Computed values

BaGa8Sc (C2/m) was studied in PBEsol, where its average volume per atom equals 20.1 A^3/atom.
Within PBEsol, the (001) surface of KVSe2 (C2/c) (7.8 Å film) is found to have a surface energy of 0.75 J/m^2.
A neutral indium-on-phosphorus antisite in CuPt-ordered AsIn2P (R3m) (supercell size: 28 atoms) was studied in r2SCAN (remark: doubtful: the moment doesn't fit the electron count, so bands are partly filled on this k-mesh), where its computed maximum gap around the Fermi energy equals 0.211 eV and its computed energy gap between occupied and unoccupied states equals 0.000 eV.
Within LAK, Mg6S2Se3Te (P3m1) is found to have a computed maximum gap around the Fermi energy of 2.347 eV and a computed energy gap between occupied and unoccupied states of 2.347 eV.
A film, in (100) orientation, of Au3Na2 (around 7 angstroms thick, outermost gold swapped out for nickel) was studied in PBE, where its work function Φ equals 3.53 eV.
Within PBE, an atomically thin sheet of Hf3S4Se2 is found to have a computed maximum gap around the Fermi energy of 0.939 eV and a computed energy gap between occupied and unoccupied states of 0.939 eV.
Within PBE, a neutral tellurium vacancy in a sheet of Pt2Se3Te (supercell size: 24 atoms) (remark: doubtful) is found to have a work function Φ of 4.77 eV.
Within SevenNet-0 (machine-learned potential), a neutral Cl vacancy in CsRbFCl (P4mm) (32-atom cell, from the pure elements) is found to have a formation energy E_f of 2.48 eV.
Within PBE, Al5InN6 (P3m1) is found to have a computed maximum gap around the Fermi energy of 1.501 eV and a computed energy gap between occupied and unoccupied states of 1.501 eV.
Nb substituting for Mo in TaMoSe3Te (P3m1) (1 in 4) was studied in PET-OMat-S (machine-learned potential) (remark: doubtful: it includes the strain energy of another functional's geometry), where its substitution energy E_sub equals -0.62 eV.
The (11-20) surface of O3-NaScO2 (R-3m) (6.3 Å film) was studied in PBEsol, where its E_vac − E_VBM equals 4.67 eV.
The (111) surface of VPt3 (Pm-3m) (6.8 Å film) was studied in r2SCAN (remark: doubtful), where its work function Φ equals 5.17 eV.
Within rev-vdW-DF2, an atomically thin sheet of Cl3Fe (P312) (thickness of 2 layers) is found to have a maximum site-projected spin moment of 3.827 Bohr magnetons.
AlInO3 (R32) was studied in PBEsol, where its elastic modulus C44 equals 82.98 GPa, its frequency of the highest optical mode at Γ in the computed cell equals 668.0 cm^-1, its VRH Poisson's ratio equals 0.305, its longitudinal wave speed c_L in a polycrystal equals 7.346 km s⁻¹, its isotropic aggregate V_S equals 3.891 km s⁻¹ and its θ_D from elastic constants equals 589.6 K.
Within PET-OMat-S (machine-learned potential), a neutral niobium-on-titanium antisite (next to 12 Co, 2 Nb and 2 Ti) in AlCo8NbTi2 (Pmm2) (24-atom supercell, referenced to the pure elements) is found to have a formation energy E_f of 0.53 eV.
Pb4S3SnTe2 (I4mm) was studied in PET-OMAD-S (machine-learned potential), where its heat of formation equals -0.43 eV/atom.
A phosphorus-on-oxygen substitution (next to 2 Ge and 1 Sn) in GeO4Sn (Cmmm) (1 of 16 replaced) was studied in SevenNet-l3i5 (machine-learned potential), where its substitution energy E_sub equals 5.12 eV.
Within PBE+D3(BJ), the neutral tungsten self-interstitial in MoSe4W (Pmma) (supercell size: 24 atoms) is found to have a computed energy gap between occupied and unoccupied states of 0.000 eV.
Within HSE06@PBE, the (11-20) surface of BaIPSr (R3m) (4.6 Å slab) is found to have a computed E_gap of 1.98 eV.
Within PBE, AgGdS2 (R3m) is found to have a heat of formation of -1.13 eV/atom.
The (0001) surface of hcp Ag (P63/mmc) (7.1 Å film) was studied in LDA, where its work function Φ equals 4.92 eV. When Ag (Fm-3m) is measured, the work function is 4.52 eV.
Within LDA, a neutral molybdenum-on-titanium antisite (site 2 of 2) in C3Mo2Ti2 (R3m) (28-atom supercell, referenced to the pure elements) (remark: doubtful: it includes the strain energy of another functional's geometry) is found to have a formation energy E_f of 1.01 eV.
The (110) surface of tetragonal AgGaS2 (4.0 Å slab) was studied in PBE+D3(BJ) (remark: doubtful: it includes the strain energy of another functional's geometry), where its surface energy equals 0.52 J/m^2.
Within PBE, the (11-20) surface of MoN2Nb (P-6m2) (4.4 Å slab) is found to have a work function Φ of 4.05 eV.
A mercury-on-indium substitution (site 2 of 2) in AlGa2In2Sb5 (Cm) (1 of 6 replaced) was studied in LDA, where its computed energy gap between occupied and unoccupied states equals 0.000 eV.
The (110) surface of BaF4Zn (Cmc21) (4.0 Å slab) was studied in PBEsol, where its mean NN distance equals 2.040 Å, its slab thickness d between the centres of the outermost atoms equals 3.310 Å and its shortest interatomic distance d_min equals 1.900 Å.
In2AlGaZn2O8 (R3m) was studied in MACE-MPA-0+D3(BJ) (machine-learned potential) (remark: doubtful: the cell and its end members may not have kept one structure), where its ΔH_mix relative to InGaZnO4 (R3m) and InAlZnO4 (R3m) equals 1.755 meV per atom.
The (001) surface of rock-salt ClLi (7.7 Å slab) was studied in PBE+D3, where its surface energy equals 0.37 J/m^2.
The (10-11) surface of Li2N2Sn (P-3m1) (5.1 Å slab) was studied in PBE, where its mean NN distance equals 2.124 Å, its slab thickness d between the centres of the outermost atoms equals 4.353 Å and its shortest interatomic distance d_min equals 2.097 Å.
Within r2SCAN, a neutral niobium vacancy in C5Nb2Ta3 (R-3m) (supercell size: 40 atoms) is found to have a DOS within ~0.4 eV of E_F of 0.288 states/eV per atom.
A film, in (001) orientation, of Al4Ga (parent-cubic {311} orientation, thickness of about 12 Å, with replacement of the outermost aluminum by zinc) was studied in PBE (remark: doubtful), where its DOS within ~0.2 eV of E_F equals 0.455 states/eV per atom.
Within PBE, La3Y3Ta2O14 (Pm) (remark: doubtful: it includes the strain energy of another functional's geometry) is found to have a heat of formation of -3.41 eV/atom.